compound; symmetry; functional; remark; E_mix (ref. Zr2N2Te and Zr2N2S, both P-3m1) [meV/atom]
Zr6N6Te2S; P-31m; WC; doubtful: it includes the strain energy of another functional's geometry; 43.87